Within DD-r2SCAN + one-dimensional multiphonon theory with HSE06 coupling, interstitial F in wurtzite GaN (P63mc) (net spin 1 μB at charge 0 and 0 μB at charge -1) (remark: one charge is never the lowest (negative U); from an extrapolated curve; other routes probably dominate; such values missed their lab check badly, and real capture can be far faster) is found to have a hole capture cross section by direct multiphonon emission at 300 K for the defect in charge state -1 of 1.1e-17 cm².
Within HISS + one-dimensional multiphonon theory with HSE06 coupling, Sb on Si's site next to interstitial N in diamond cubic Si (Fd-3m) (net spin 1 μB at charge +1 and 0 μB at charge 0) (remark: from an extrapolated curve; such values missed their lab check badly, and real capture can be far faster) is found to have a hole capture cross section by direct multiphonon emission at 300 K for the defect in charge state 0 of 8.9e-16 cm².
Zr on Hf's site next to a vacancy of O in monoclinic HfO2 (P21/c) (on the O site with 3 Hf neighbours at a mean 2.08 Å, net spin 0 μB at charge +2 and 1 μB at charge +1) was studied in HSE06 + one-dimensional multiphonon theory (remark: other routes probably dominate; such values missed their lab check badly, and real capture can be far faster), where its electron capture cross-section σn at 300 K via direct multiphonon emission, defect charge q = +2 before capture equals 3.5e-17 cm², its electron capture cross-section σn at 150 K via direct multiphonon emission, defect charge q = +2 before capture equals 2e-17 cm², its electron capture cross-section σn at 450 K via direct multiphonon emission, defect charge q = +2 before capture equals 6.6e-17 cm², its direct multiphonon electron capture coefficient at 300 K for the defect in charge state +2 equals 3.2e-10 cm³/s and its Eσ for electron capture near 300 K, initial charge state q = +2 equals 0.04 eV.
Within HSE06 + one-dimensional multiphonon theory, a niobium-on-silicon substitution in 4H-SiC (on the quasi-cubic site of Si, net spin 0 μB at charge +1 and 1 μB at charge 0) (remark: from an extrapolated curve; other routes probably dominate; depends on where the coupling is taken; such values missed their lab check badly, and real capture can be far faster) is found to have an electron capture cross-section σn at 300 K via direct multiphonon emission, defect charge q = +1 before capture of 1.5e-17 cm², an electron capture cross-section σn at 150 K via direct multiphonon emission, defect charge q = +1 before capture of 1.9e-17 cm², an electron capture cross-section σn at 450 K via direct multiphonon emission, defect charge q = +1 before capture of 1.9e-17 cm², a direct multiphonon electron capture coefficient at 300 K for the defect in charge state +1 of 3e-10 cm³/s and an Eσ for electron capture near 300 K, initial charge state q = +1 of 0.00 eV.
Within HISS + one-dimensional multiphonon theory with HSE06 coupling, an arsenic-on-oxygen substitution in monoclinic Ga2O3 (on the O site with 3 Ga neighbours at a mean 1.87 Å, net spin 0 μB at charge +1 and 1 μB at charge 0, in a metastable form at charge 0) (remark: one charge is never the lowest (negative U); from an extrapolated curve; other routes probably dominate; such values missed their lab check badly, and real capture can be far faster) is found to have an electron capture cross-section σn at 300 K via direct multiphonon emission, defect charge q = +1 before capture of 1.5e-17 cm².
A tantalum-on-silicon substitution in beta-Si3N4 (net spin 1 μB at charge 0 and 0 μB at charge -1) was studied in r2SCAN + one-dimensional multiphonon theory with HSE06 coupling (remark: the spin is unsure; a lower electronic state was found; depends on where the coupling is taken; such values missed their lab check badly, and real capture can be far faster), where its electron capture cross-section σn at 300 K via direct multiphonon emission, defect charge q = 0 before capture equals 2.6e-14 cm².
Within HISS + one-dimensional multiphonon theory with HSE06 coupling, an indium vacancy in ZnGaInO4 (P2/m, #10) (with its cations ordered, on the In site with 6 O neighbours at a mean 2.19 Å, net spin 2 μB at charge -1 and 1 μB at charge -2) (remark: one charge is never the lowest (negative U); such values missed their lab check badly, and real capture can be far faster) is found to have an electron capture cross-section σn at 300 K via direct multiphonon emission, defect charge q = -1 before capture of 5.6e-19 cm².
Bi on Ge's site next to a vacancy of Ge in diamond-cubic Ge (Fd-3m) (net spin 1 μB at charge 0 and 2 μB at charge -1) was studied in HISS + one-dimensional multiphonon theory with HSE06 coupling (remark: the spin is unsure; from an extrapolated curve; other routes probably dominate; such values missed their lab check badly, and real capture can be far faster), where its electron capture cross-section σn at 300 K via direct multiphonon emission, defect charge q = 0 before capture equals 1.2e-24 cm².